DFT results

According to r²SCAN, a gallium vacancy near the interface of SiO2 with the two polar faces of Al0.25Ga0.75N (site 3.2 Å inside Al0.25Ga0.75N from interface 1, where the metal face (0001) of Al0.25Ga0.75N meets SiO2, with 4 N nearest neighbours) (remark: one site in one model; shallow levels aren't counted; a broken-symmetry spin state) has a thermodynamically stable charge state for EF at the Al0.25Ga0.75N valence band maximum of 1 e and a favored charge state under n-type-limit conditions, EF = EC of Al0.25Ga0.75N of -3 e.